DFT results

## K$_2$(NO$_3$)(N$_3$) [No. 113]
r2SCAN+rVV10 results
modulus of rigidity: 15 GPa
Young's modulus of elasticity: 37 GPa

## W2ReTc [Fm-3m]
PBEsol results
modulus of rigidity: 130 GPa
Young's modulus of elasticity: 346 GPa

## WMo$_3$Se$_8$ [No. 187]
r2SCAN+rVV10 results
modulus of rigidity: 36 GPa
Young's modulus of elasticity: 86 GPa

## Na$_4$Cu$_2$TiGeO$_8$ [No. 2]
r2SCAN+U results
modulus of rigidity: 70 GPa
Young's modulus of elasticity: 174 GPa